Simulation summary

According to vdW-DF2, Al6Ga3ZrHf2 [Fmmm] (remark: doubtful: it includes the strain energy of another functional's geometry) has a ΔH_mix relative to HfGaAl2 (I4/mmm) and ZrGaAl2 (I4/mmm) of 0.024 meV atom⁻¹.